MACE-MPA-0 (machine-learned potential) run on rhombohedral NiLa₂MnO₆ finished: shear modulus (Hill average) = 41.74 GPa, Young's modulus (Hill average) = 114.5 GPa, elastic constant C11 = 230.7 GPa, elastic constant C12 = 123.1 GPa, elastic constant C13 = 92.92 GPa, elastic constant C33 = 258.0 GPa
GAM run on Hg3STe2 (P3m1) (remark: without LO-TO splitting) finished: highest zone-center phonon = 217 cm⁻¹